CoNi7 (Fm-3m) by DFT-LDA (remark: doubtful) → near-Fermi-level density of states (DOS, window half-width ≈ 0.2 eV) 1.522 states/eV per atom
Mg3Ti2 (R-3m) by DFT (PBEsol) → near-Fermi-level density of states (DOS, window half-width ≈ 0.2 eV) 0.743 states/eV per atom, Hill shear modulus 22.89 GPa, VRH Young's modulus 61.03 GPa, C11 128.6 GPa, C12 47.14 GPa, C13 15.72 GPa
MgHg2S3 (Immm) by r2SCAN meta-GGA → near-Fermi-level density of states (DOS, window half-width ≈ 0.2 eV) 0.225 states/eV per atom
Rb2NbF4 (I4/mmm) by WC → near-Fermi-level density of states (DOS, window half-width ≈ 0.2 eV) 0.747 states/eV per atom